formula  space group  system  theory  remark  result
ordered MoSe₀.₅Te₁.₅  P2/m, #10  sheet, 1 layer  HSE06  -  electron band mass 0.54 m₀
Ni₆GeTe₂  I4mm, #107  -  EV93  -  density of states within about 0.4 eV of the Fermi energy 0.692 states/eV per atom
VB₂F₈  C2/m, #12  -  r2SCAN+rVV10  -  calculated widest DOS gap near the Fermi level EF 2.986 eV; calculated electronic gap between occupied and empty levels 2.986 eV
SrAg₂Te₂(10-11) surface  P-3m1, #164  3.5 Å film  r2SCAN  -  electron affinity χ 2.91 eV
Co₃Tl₂O₈  C2/m, #12  -  PET-OMat-S (machine-learned potential)  -  Debye temperature from elastic constants 392.8 K
SrAuZn₃(100) surface  I4mm, #107  4.3 Å film  r2SCAN  doubtful  density of states within about 0.2 eV of the Fermi energy 0.376 states/eV per atom
ordered MgS₀.₂₅Te₀.₇₅  Pmn2₁, #31  Sb_{S}, 1 in 4  LDA  -  total magnetic moment per cell 0.993 μ_B; maximum spin magnetic moment on a single atom 0.232 μ_B
Ba2Ca2As2O  I4/mmm  Ge substituting for As, 1 in 10  PBE0-1/3  -  calculated electronic gap between occupied and empty levels 1.665 eV; total magnetic moment per cell 1 μ_B; maximum spin magnetic moment on a single atom 0.452 μ_B
Au₃AgCu₂  P4/mmm, #123  -  PBEsol  -  bulk modulus 161 GPa
ZrNbCN  P3m1  -  PBEsol  -  formation energy -1.02 eV per atom
ZrS₂Br₂  P-1, #2  sheet, 2 layers  rVV10  -  energy of cleavage 0.29 J m-2
β-TaNO  -  Hf_{Ta}, 1 in 8  HSE06  doubtful: it includes the strain energy of another functional's geometry  ΔE_sub 0.63 eV
AgNCO  R-3, #148  In_{Ag}, 16.7% In  HSE03  -  calculated widest DOS gap near the Fermi level EF 3.507 eV; calculated electronic gap between occupied and empty levels 3.507 eV
ordered GeSb₂S₀.₅Te₃.₅  Pm, #6  sheet, 1 layer  rVV10  -  formation energy -0.06 eV per atom
Zr₃PtCu₂Al₃(10-10) surface  P-62m, #189  5.7 Å film  r2SCAN  -  density of states within about 0.2 eV of the Fermi energy 0.946 states/eV per atom
InGa5AsSb5  P3m1  Se substituting for Sb (site 1 of 5), 1 in 20  r2SCAN  doubtful  ΔE_sub -0.08 eV
Mg2VBr6  C2/m  -  r2SCAN+D3(BJ)  doubtful: differences from other cells or methods may come from unequal k-meshes, smearings or other settings  hole effective mass (harmonic mean over directions) 3.774 m₀
IrCo₂Ni₂Al₅(110) surface  P4mm, #99  4.1 Å film  HSE06  -  spin polarisation near the Fermi level -10.02 %; maximum spin magnetic moment on a single atom 1.825 μ_B
In₂Al₄P₅Sb  Cm, #8  -  HSE06  -  calculated widest DOS gap near the Fermi level EF 1.063 eV; calculated electronic gap between occupied and empty levels 1.063 eV
CaPtPdGa₅(100) surface  Imm2, #44  9.8 Å film  r2SCAN  -  density of states within about 0.2 eV of the Fermi energy 0.390 states/eV per atom
Ba₂PdZn₄Ge₃  C222, #21  Ga_{Zn} (site 3 of 3), 1 in 12  r2SCAN+SOC  doubtful: it includes the strain energy of another functional's geometry  ΔE_sub -0.18 eV
MgGaAlO₄  Cm, #8  -  DD-RSH-CAM  -  calculated widest DOS gap near the Fermi level EF 7.419 eV; calculated electronic gap between occupied and empty levels 7.419 eV
elpasolite K₂NaCrF₆(110) surface  -  11.7 Å film  HSE06  -  mean nearest-neighbor separation 2.102 Å; slab thickness between the outermost nuclei 11.17 Å; minimum atomic pair distance r_min 1.857 Å
CuPSe  Pnma, #62  -  r2SCAN  -  cell parameter a 11.51 Å; cell length b 3.735 Å; unit-cell parameter c 5.401 Å; crystallographic density Dx 4.965 g cm⁻³; mean nearest-neighbor separation 2.227 Å; minimum atomic pair distance r_min 2.195 Å
ilmenite-type NiTiO₃  -  Sc_{Ni}, 12.5% Sc  HSE06  not the ground state; doubtful: the run may have ended in a false, metastable or unconverged electronic or spin state  calculated widest DOS gap near the Fermi level EF 3.621 eV; calculated electronic gap between occupied and empty levels 0.000 eV
InAlBP₃(11-20) surface  P3m1, #156  5.6 Å film  r2SCAN  -  IP 5.07 eV
YbNi₄B  P6/mmm, #191  -  PBEsol  doubtful: the cells may be in different spin or electronic states, so their differences needn't come from the stated change  density of states within about 0.4 eV of the Fermi energy 3.156 states/eV per atom
IrSn₄(100) surface  P4/nbm, #125  9.5 Å film  PBEsol  -  γ_surf 1.10 J m-2
Rh₂CoAl₃  P4/mmm, #123  v_{Al}⁰ (14-fold site), 24-atom cell, from the pure elements  r2SCAN  -  defect formation enthalpy ΔHf 3.37 eV
Pd3AuSn2Sb6  R-3  -  N12  -  density of states within about 0.4 eV of the Fermi energy 0.475 states/eV per atom
alpha-Y2Si2O7  P-1  neutral O vacancy (site 4 of 14), 44-atom cell, from the pure elements  SevenNet-0 (machine-learned potential)  -  defect formation enthalpy ΔHf 6.16 eV
Pd₃ZnIn₂  P4/mmm, #123  -  r2SCAN  -  density of states within about 0.4 eV of the Fermi energy 0.351 states/eV per atom